Crystal; System; Theory; Remark; Zr 3d5/2 binding energy (referenced to the vacuum level of the adsorbate-free surface, calibrated to one measured line) [eV]
hydroxylated m-ZrO2(-111) slab with 4.5 bridge-bonded OH per nm² of surface; "surface Zr atom (bonded to 6 O, and to O of the adsorbate; 1.2 Å below the adsorbate-free surface's top heavy atom) beside intact adsorbed SiMe3(OMe), adsorbed at a surface density of 0.75 × 10¹⁴ per cm²"; PBEsol ΔSCF on r2SCAN+rVV10 geometries; "its lab check passed, but had no case like this; its calibration, in a metal, may not carry over; a bond of the surface opens; less sure for a transition metal in a compound"; 186.11